First-principles data

## tetragonal CoNbO₄ [I4₁md, no. 109]
r2SCAN+rVV10 results
shear modulus: 109 GPa
Young's modulus of elasticity: 285 GPa